First-principles data

Formula  Symmetry  Functional  Formation energy [eV/atom]
LuZnON  P4/nmm  DFT-HSE06  -1.5